{"formula": "SiH2I2* → SiH2I* + I* on Si-terminated NbSi2(10-12) with 5.2 I nm⁻² preadsorbed", "case": "slab cell with a surface area of 1.53 nm²", "xc": "r²SCAN+rVV10//rev-vdW-DF2", "remark": "the same calculation in rev-vdW-DF2 missed its lab check on clean surfaces' barriers; the surface itself rearranges; an adsorbed state may be short-lived; a lower path, on which other bonds change too, may exist", "reverse barrier height, Eb,rev, from products at infinite separation on the surface [eV]": 2.05}
{"formula": "NF3 adsorbed on fluorinated bixbyite Y2O3(111) with 3.1 bridging F per nm²", "case": "adsorbed as the whole molecule, 0.52 per square nanometre", "xc": "ωB97M-V//r²SCAN+rVV10", "remark": "not checked against measurements; at best metastable, as a reacted form is lower in r2SCAN+rVV10", "adsorbate binding energy Eb (more negative = stronger binding) [eV]": -0.44}